Computed values

Q: What does PET-OMat-S (machine-learned potential) give for the Ta-W-Cr compound Ta4WCr (space group P4/mmm)?
A: The arithmetic mean of the Voigt and Reuss shear moduli is 49.05 GPa, the Young's modulus (Voigt–Reuss–Hill average) is 136.4 GPa, the elastic stiffness c11 is 310.7 GPa, the elastic stiffness c12 is 158.8 GPa, the elastic stiffness c13 is 161.0 GPa and the elastic stiffness c33 is 291.9 GPa.

Task: estimate the DFT-PBEsol result for ilmenite-type CaPbO3.
Answer: arithmetic mean of the Voigt and Reuss shear moduli 45.95 GPa, Young's modulus (Voigt–Reuss–Hill average) 121.4 GPa, elastic stiffness c11 200.5 GPa, elastic stiffness c12 108.8 GPa and elastic stiffness c13 71.39 GPa

Task: estimate the MACE-MPA-0 (machine-learned potential) result for Pd2InAl (space group P63/mmc).
Answer: arithmetic mean of the Voigt and Reuss shear moduli 36.70 GPa, Young's modulus (Voigt–Reuss–Hill average) 98.74 GPa, total-energy difference E − E_P4/mmm 66.83 meV per atom, Voigt-Reuss-Hill Poisson ratio ν_VRH 0.345, polycrystalline P-wave velocity 4.278 km s⁻¹ and aggregate shear-wave velocity VS 2.080 km s⁻¹

Task: estimate the PET-MAD-S 1.6+D3(BJ) (machine-learned potential) result for LuRhF6 (space group R-3).
Answer: arithmetic mean of the Voigt and Reuss shear moduli 23.19 GPa, Young's modulus (Voigt–Reuss–Hill average) 52.78 GPa, elastic stiffness c11 45.02 GPa, elastic stiffness c12 -3.55 GPa, elastic stiffness c13 24.50 GPa and elastic stiffness c33 72.94 GPa

Task: estimate the PET-OMAD-S (machine-learned potential) result for AlB4P4Sb (space group I-4).
Answer: arithmetic mean of the Voigt and Reuss shear moduli 88.85 GPa, Young's modulus (Voigt–Reuss–Hill average) 217.0 GPa, elastic stiffness c11 235.0 GPa, elastic stiffness c12 66.30 GPa, elastic stiffness c13 85.89 GPa and elastic stiffness c33 221.2 GPa

Task: estimate the PET-OMAD-S (machine-learned potential) result for the lanthanum yttrium phosphide La3YP4 (space group Pm-3m).
Answer: arithmetic mean of the Voigt and Reuss shear moduli 29.57 GPa, Young's modulus (Voigt–Reuss–Hill average) 79.76 GPa, highest zone-center phonon frequency of the computed cell 203.4 1/cm, mixing energy relative to LaP and YP in the Fm-3m structure 31.99 meV per atom, Voigt-Reuss-Hill Poisson ratio ν_VRH 0.349 and polycrystalline P-wave velocity 5.020 km s⁻¹

Q: What does PET-OMat-S (machine-learned potential) give for NiCu2Al (space group P4/mmm)?
A: The arithmetic mean of the Voigt and Reuss shear moduli is 61.29 GPa, the Young's modulus (Voigt–Reuss–Hill average) is 162.0 GPa, the elastic stiffness c11 is 191.6 GPa, the elastic stiffness c12 is 143.5 GPa, the elastic stiffness c13 is 121.9 GPa and the elastic stiffness c33 is 201.6 GPa.

Task: estimate the PET-MAD-S 1.6 (machine-learned potential) result for the calcium platinum phosphide CaPt3P (space group P4mm).
Answer: arithmetic mean of the Voigt and Reuss shear moduli 60.41 GPa, Young's modulus (Voigt–Reuss–Hill average) 159.2 GPa, elastic stiffness c11 207.0 GPa, elastic stiffness c12 95.05 GPa, elastic stiffness c13 114.9 GPa and elastic stiffness c33 264.7 GPa

Task: estimate the MACE-MPA-0 (machine-learned potential) result for NiTeSe (space group Pmn2_1).
Answer: arithmetic mean of the Voigt and Reuss shear moduli 30.74 GPa, Young's modulus (Voigt–Reuss–Hill average) 81.01 GPa, Voigt-Reuss-Hill Poisson ratio ν_VRH 0.318, polycrystalline P-wave velocity 4.007 km s⁻¹, aggregate shear-wave velocity VS 2.071 km s⁻¹ and Debye temperature ΘD from the average sound velocity 252.3 K

Q: What does DFT-PBEsol give for the calcium gold arsenide CaAuAs (space group P6_3mc)?
A: The arithmetic mean of the Voigt and Reuss shear moduli is 33.21 GPa, the Young's modulus (Voigt–Reuss–Hill average) is 84.99 GPa, the elastic stiffness c11 is 161.0 GPa, the elastic stiffness c12 is 87.90 GPa, the elastic stiffness c13 is 28.36 GPa and the elastic stiffness c33 is 62.72 GPa.

Q: What does SevenNet-0 (machine-learned potential) give for the Hf-Zr-Ni compound Hf2ZrNi (space group P4/mmm)?
A: The arithmetic mean of the Voigt and Reuss shear moduli is 4.97 GPa, the Young's modulus (Voigt–Reuss–Hill average) is 14.66 GPa, the elastic stiffness c11 is 116.5 GPa, the elastic stiffness c12 is 91.67 GPa, the elastic stiffness c13 is 95.61 GPa and the elastic stiffness c33 is 129.4 GPa.

Q: What does SevenNet-0+D3(BJ) (machine-learned potential) give for AgZnInSeS2 (space group P1)?
A: The arithmetic mean of the Voigt and Reuss shear moduli is 13.74 GPa, the Young's modulus (Voigt–Reuss–Hill average) is 38.20 GPa, the highest zone-center phonon frequency of the computed cell is 306.9 1/cm, the mixing energy relative to AgZnInS3 and AgZnInSe3 in the Cm structure is 2.248 meV per atom, the Voigt-Reuss-Hill Poisson ratio ν_VRH is 0.390 and the polycrystalline P-wave velocity is 3.887 km s⁻¹.

Task: estimate the MACE-MPA-0 (machine-learned potential) result for the strontium hafnium selenide Sr2HfSe4 (space group I4/mmm).
Answer: arithmetic mean of the Voigt and Reuss shear moduli 21.51 GPa, Young's modulus (Voigt–Reuss–Hill average) 56.79 GPa, elastic stiffness c11 101.6 GPa, elastic stiffness c12 20.82 GPa, elastic stiffness c13 33.59 GPa and elastic stiffness c33 93.75 GPa

Task: estimate the Stillinger-Weber (force field) result for ZnCdHg3STe4 (space group Cm).
Answer: arithmetic mean of the Voigt and Reuss shear moduli 17.64 GPa, Young's modulus (Voigt–Reuss–Hill average) 47.14 GPa, highest zone-center phonon frequency of the computed cell 331.8 1/cm, mixing energy relative to Cd2Hg3STe4 and Zn2Hg3STe4 in the Cm structure 0.787 meV per atom, Voigt-Reuss-Hill Poisson ratio ν_VRH 0.336 and polycrystalline P-wave velocity 3.161 km s⁻¹

Task: estimate the PET-OMat-S (machine-learned potential) result for YAu2In2 (space group I4/mmm) (remark: doubtful: the cell is unstable against strain in DFT).
Answer: arithmetic mean of the Voigt and Reuss shear moduli 15.51 GPa, Young's modulus (Voigt–Reuss–Hill average) 43.86 GPa, elastic stiffness c11 99.88 GPa, elastic stiffness c12 97.11 GPa, elastic stiffness c13 54.10 GPa and elastic stiffness c33 149.9 GPa

Task: estimate the PET-OMAD-S (machine-learned potential) result for InAsS (space group P2_1/m).
Answer: arithmetic mean of the Voigt and Reuss shear moduli 30.54 GPa, Young's modulus (Voigt–Reuss–Hill average) 78.29 GPa, Voigt-Reuss-Hill Poisson ratio ν_VRH 0.282, polycrystalline P-wave velocity 4.183 km s⁻¹, aggregate shear-wave velocity VS 2.305 km s⁻¹ and Debye temperature ΘD from the average sound velocity 275.7 K

Task: estimate the PET-OMat-S+D3(BJ) (machine-learned potential) result for Cd4SSe2Te (space group Amm2).
Answer: arithmetic mean of the Voigt and Reuss shear moduli 12.07 GPa, Young's modulus (Voigt–Reuss–Hill average) 33.39 GPa, Voigt-Reuss-Hill Poisson ratio ν_VRH 0.383, polycrystalline P-wave velocity 3.423 km s⁻¹, aggregate shear-wave velocity VS 1.488 km s⁻¹ and Debye temperature ΘD from the average sound velocity 162.5 K

Q: What does PET-OMAD-S+D3(BJ) (machine-learned potential) give for LiCuInAlTeS3 (space group P1)?
A: The arithmetic mean of the Voigt and Reuss shear moduli is 21.00 GPa, the Young's modulus (Voigt–Reuss–Hill average) is 56.08 GPa, the highest zone-center phonon frequency of the computed cell is 434.8 1/cm, the mixing energy relative to LiCuInAlTe4 and LiCuInAlS4 in the I-4 structure is 20.36 meV per atom, the Voigt-Reuss-Hill Poisson ratio ν_VRH is 0.336 and the polycrystalline P-wave velocity is 4.453 km s⁻¹.

In the lab, Al0.5Ga0.5Sb (alloy, F-43m) shows a Knoop hardness of 335 kgf/mm² (polycrystal).
Task: estimate the PET-OMAD-S (machine-learned potential) result for the gallium aluminum antimonide GaAlSb2 (space group I-42d).
Answer: arithmetic mean of the Voigt and Reuss shear moduli 28.10 GPa, Young's modulus (Voigt–Reuss–Hill average) 70.59 GPa, total-energy difference E − E_P-4m2 -0.19 meV per atom, Voigt-Reuss-Hill Poisson ratio ν_VRH 0.256, empirical Vickers hardness estimate 4.243 GPa and polycrystalline P-wave velocity 4.182 km s⁻¹

Task: estimate the DFT-PBEsol result for the lanthanum sulfide La2S3 (space group R-3c).
Answer: arithmetic mean of the Voigt and Reuss shear moduli 17.04 GPa, Young's modulus (Voigt–Reuss–Hill average) 46.55 GPa, elastic stiffness c11 99.30 GPa, elastic stiffness c12 65.70 GPa and elastic stiffness c13 43.12 GPa

Q: What does PET-OMat-S (machine-learned potential) give for the indium aluminum arsenide In5AlAs6 (space group P-4m2)?
A: The arithmetic mean of the Voigt and Reuss shear moduli is 27.41 GPa, the Young's modulus (Voigt–Reuss–Hill average) is 69.67 GPa, the elastic stiffness c11 is 92.51 GPa, the elastic stiffness c12 is 20.63 GPa, the elastic stiffness c13 is 38.77 GPa and the elastic stiffness c33 is 74.94 GPa.

Task: estimate the PET-OMat-S (machine-learned potential) result for InGa2BAs4 (space group Cm).
Answer: arithmetic mean of the Voigt and Reuss shear moduli 37.66 GPa, Young's modulus (Voigt–Reuss–Hill average) 94.45 GPa, Voigt-Reuss-Hill Poisson ratio ν_VRH 0.254, empirical Vickers hardness estimate 5.687 GPa, polycrystalline P-wave velocity 4.673 km s⁻¹ and aggregate shear-wave velocity VS 2.684 km s⁻¹

Task: estimate the MACE-MPA-0 (machine-learned potential) result for the manganese tantalum gallium carbide MnTaGaC (space group P-3m1).
Answer: arithmetic mean of the Voigt and Reuss shear moduli 97.01 GPa, Young's modulus (Voigt–Reuss–Hill average) 244.4 GPa, elastic stiffness c11 319.6 GPa, elastic stiffness c12 120.2 GPa, elastic stiffness c13 108.6 GPa and elastic stiffness c33 231.4 GPa

Task: estimate the PET-MAD-S 1.6 (machine-learned potential) result for LiAgSc2Se3Te (space group P1).
Answer: arithmetic mean of the Voigt and Reuss shear moduli 6.80 GPa, Young's modulus (Voigt–Reuss–Hill average) 19.19 GPa, Voigt-Reuss-Hill Poisson ratio ν_VRH 0.411, polycrystalline P-wave velocity 3.296 km s⁻¹, aggregate shear-wave velocity VS 1.283 km s⁻¹ and Debye temperature ΘD from the average sound velocity 141.6 K

Task: estimate the SevenNet-0 (machine-learned potential) result for the magnesium yttrium scandium phosphide MgY2ScP (space group P4/mmm).
Answer: arithmetic mean of the Voigt and Reuss shear moduli 22.56 GPa, Young's modulus (Voigt–Reuss–Hill average) 59.64 GPa, elastic stiffness c11 137.1 GPa, elastic stiffness c12 23.29 GPa, elastic stiffness c13 16.21 GPa and elastic stiffness c33 118.2 GPa

Task: estimate the DFT-PBEsol result for Cs5F4Br (space group C2/m).
Answer: arithmetic mean of the Voigt and Reuss shear moduli 7.15 GPa, Young's modulus (Voigt–Reuss–Hill average) 18.13 GPa, Voigt-Reuss-Hill Poisson ratio ν_VRH 0.268, polycrystalline P-wave velocity 2.269 km s⁻¹ and aggregate shear-wave velocity VS 1.277 km s⁻¹

Task: estimate the PET-OMAD-S (machine-learned potential) result for Sn3PbGe2Si2 (space group C2).
Answer: arithmetic mean of the Voigt and Reuss shear moduli 23.23 GPa, Young's modulus (Voigt–Reuss–Hill average) 60.58 GPa, highest zone-center phonon frequency of the computed cell 346.6 1/cm, mixing energy relative to Sn2GeSi and Pb2GeSi in the I212121 structure -0.182 meV per atom, Voigt-Reuss-Hill Poisson ratio ν_VRH 0.304 and polycrystalline P-wave velocity 3.818 km s⁻¹

Task: estimate the PET-OMat-S (machine-learned potential) result for the yttrium gold aluminum silicide Y3AuAl3Si2 (space group P-62m).
Answer: arithmetic mean of the Voigt and Reuss shear moduli 46.42 GPa, Young's modulus (Voigt–Reuss–Hill average) 119.0 GPa, elastic stiffness c11 134.6 GPa, elastic stiffness c12 72.58 GPa, elastic stiffness c13 60.49 GPa and elastic stiffness c33 164.8 GPa

Q: What does DFT-PBEsol give for GaAl2N3 (space group C222)?
A: The arithmetic mean of the Voigt and Reuss shear moduli is 114.4 GPa, the Young's modulus (Voigt–Reuss–Hill average) is 287.7 GPa, the Voigt-Reuss-Hill Poisson ratio ν_VRH is 0.257, the empirical Vickers hardness estimate is 17.28 GPa and the polycrystalline P-wave velocity is 9.067 km s⁻¹.

Q: What does DFT (r2SCAN) give for the sodium copper chloride Na3CuCl4 (space group I-42m)?
A: The arithmetic mean of the Voigt and Reuss shear moduli is 3.51 GPa, the Young's modulus (Voigt–Reuss–Hill average) is 10.04 GPa, the elastic stiffness c11 is 28.00 GPa, the elastic stiffness c12 is 23.09 GPa and the elastic stiffness c13 is 23.05 GPa.

Task: estimate the PET-OMat-S (machine-learned potential) result for the calcium indium bismuth antimonide Ca3In6Bi2Sb (space group C2/m).
Answer: arithmetic mean of the Voigt and Reuss shear moduli 9.94 GPa, Young's modulus (Voigt–Reuss–Hill average) 27.22 GPa, highest zone-center phonon frequency of the computed cell 164.7 1/cm, mixing energy relative to CaIn2Bi and CaIn2Sb in the P4/mmm structure -0.138 meV per atom, Voigt-Reuss-Hill Poisson ratio ν_VRH 0.370 and polycrystalline P-wave velocity 2.713 km s⁻¹

Q: What does MACE-MPA-0 (machine-learned potential) give for the Hf-Zr-Ga-Al compound Hf2ZrGa3Al6 (space group Fmmm)?
A: The arithmetic mean of the Voigt and Reuss shear moduli is 79.78 GPa, the Young's modulus (Voigt–Reuss–Hill average) is 190.7 GPa, the highest zone-center phonon frequency of the computed cell is 287.1 1/cm, the mixing energy relative to HfGaAl2 and ZrGaAl2 in the I4/mmm structure is -2.229 meV per atom, the Voigt-Reuss-Hill Poisson ratio ν_VRH is 0.195 and the polycrystalline P-wave velocity is 5.613 km s⁻¹.